Q: What does r2SCAN+rVV10 give for C8H8BF2LiN2O4 (space group P2_1/m, monoclinic)?
A: The n(B 2p) per atom summed over filled states is 0.9, the centroid of the occupied B 2p PDOS (E_VBM = 0) is -6.81 eV, the n(C 2p) per atom summed over filled states is 2.6, the centroid of the occupied C 2p PDOS (E_VBM = 0) is -4.15 eV, the n(O 2p) per atom summed over filled states is 4.6 and the centroid of the occupied O 2p PDOS (E_VBM = 0) is -3.38 eV.

Q: What does r²SCAN give for Ca2Ga2Ge (space group C2/m)?
A: The n(Ge 4p) per atom summed over filled states is 3.2 and the E_F-referenced center of mass of the occupied Ge 4p partial DOS is -3.33 eV.

Task: estimate the r²SCAN result for ScCuEuS3 (space group Cmcm, orthorhombic).
Answer: n(S 3p) per atom summed over filled states 4.8 and centroid of the occupied S 3p PDOS (E_VBM = 0) -4.32 eV

Q: What does r2SCAN+rVV10 give for ZnSr2SbAs (space group Cmc2_1, orthorhombic)?
A: The n(As 4s) per atom summed over filled states is 1.8, the centroid of the occupied As 4s PDOS (E_VBM = 0) is -10.28 eV, the n(As 4p) per atom summed over filled states is 4.9 and the centroid of the occupied As 4p PDOS (E_VBM = 0) is -1.88 eV.

Q: What does r²SCAN give for GaCuY2 (space group P2_1/m, monoclinic)?
A: The n(Y 4d) per atom summed over filled states is 2.0, the E_F-referenced center of mass of the occupied Y 4d partial DOS is -1.70 eV, the n(Cu 3d) per atom summed over filled states is 9.7, the E_F-referenced center of mass of the occupied Cu 3d partial DOS is -3.20 eV, the n(Ga 4s) per atom summed over filled states is 1.2 and the E_F-referenced center of mass of the occupied Ga 4s partial DOS is -6.22 eV.

Task: estimate the r²SCAN result for Zn2Cu4Ge (space group Cmmm, orthorhombic).
Answer: n(Ge 4p) per atom summed over filled states 3.3 and E_F-referenced center of mass of the occupied Ge 4p partial DOS -4.15 eV

Task: estimate the r²SCAN result for InRu5Si4 (space group P4/mmm, tetragonal).
Answer: n(Si 3p) per atom summed over filled states 2.5 and E_F-referenced center of mass of the occupied Si 3p partial DOS -5.05 eV

Task: estimate the r²SCAN result for V2TiC (space group Cmcm, orthorhombic).
Answer: n(Ti 3d) per atom summed over filled states 2.9, E_F-referenced center of mass of the occupied Ti 3d partial DOS -1.55 eV, n(V 3d) per atom summed over filled states 3.9, E_F-referenced center of mass of the occupied V 3d partial DOS -1.71 eV, n(C 2p) per atom summed over filled states 3.5 and E_F-referenced center of mass of the occupied C 2p partial DOS -3.96 eV

Q: What does r2SCAN+U give for CrPaSiO6 (space group P-31c)?
A: The n(Cr 3d) per atom summed over filled states is 4.0, the centroid of the occupied Cr 3d PDOS (E_VBM = 0) is -2.46 eV, the n(Pa 6d) per atom summed over filled states is 1.5, the centroid of the occupied Pa 6d PDOS (E_VBM = 0) is -4.27 eV, the n(Pa 5f) per atom summed over filled states is 1.5 and the centroid of the occupied Pa 5f PDOS (E_VBM = 0) is -2.33 eV.

Q: What does r²SCAN give for GaAuHf4C2 (space group P-6m2, hexagonal)?
A: The n(Ga 4p) per atom summed over filled states is 2.2, the E_F-referenced center of mass of the occupied Ga 4p partial DOS is -2.20 eV, the n(C 2p) per atom summed over filled states is 3.3 and the E_F-referenced center of mass of the occupied C 2p partial DOS is -3.50 eV.

Q: What does r²SCAN give for Ga2Au2ZrSc (space group P-6m2, hexagonal)?
A: The n(Sc 3d) per atom summed over filled states is 1.8, the E_F-referenced center of mass of the occupied Sc 3d partial DOS is -2.05 eV, the n(Zr 4d) per atom summed over filled states is 3.0, the E_F-referenced center of mass of the occupied Zr 4d partial DOS is -2.26 eV, the n(Au 5d) per atom summed over filled states is 9.5 and the E_F-referenced center of mass of the occupied Au 5d partial DOS is -5.34 eV.

Q: What does r²SCAN give for Sn4PdRh2 (space group C2/m, monoclinic)?
A: The n(Sn 5p) per atom summed over filled states is 2.4 and the E_F-referenced center of mass of the occupied Sn 5p partial DOS is -3.14 eV.

Q: What does r²SCAN give for Ti6Ca2O11N2 (space group Cm, monoclinic)?
A: The n(Ti 3d) per atom summed over filled states is 2.0, the centroid of the occupied Ti 3d PDOS (E_VBM = 0) is -3.66 eV, the n(O 2p) per atom summed over filled states is 5.0, the centroid of the occupied O 2p PDOS (E_VBM = 0) is -3.21 eV, the n(N 2p) per atom summed over filled states is 4.1 and the centroid of the occupied N 2p PDOS (E_VBM = 0) is -2.05 eV.

Task: estimate the r²SCAN result for In3VHf4 (space group P4/mmm, tetragonal).
Answer: n(Hf 5d) per atom summed over filled states 3.1, E_F-referenced center of mass of the occupied Hf 5d partial DOS -1.85 eV, n(V 3d) per atom summed over filled states 3.8, E_F-referenced center of mass of the occupied V 3d partial DOS -1.73 eV, n(In 5s) per atom summed over filled states 1.0 and E_F-referenced center of mass of the occupied In 5s partial DOS -6.34 eV

Task: estimate the r2SCAN+rVV10 result for Tl4GeS4 (space group Cc, monoclinic).
Answer: n(S 3p) per atom summed over filled states 4.6 and centroid of the occupied S 3p PDOS (E_VBM = 0) -2.13 eV

Task: estimate the r²SCAN result for GaTiMg2 (space group P4/mmm, tetragonal).
Answer: n(Ti 3d) per atom summed over filled states 3.2, E_F-referenced center of mass of the occupied Ti 3d partial DOS -1.26 eV, n(Ga 4s) per atom summed over filled states 1.5, E_F-referenced center of mass of the occupied Ga 4s partial DOS -6.50 eV, n(Ga 4p) per atom summed over filled states 3.3 and E_F-referenced center of mass of the occupied Ga 4p partial DOS -2.49 eV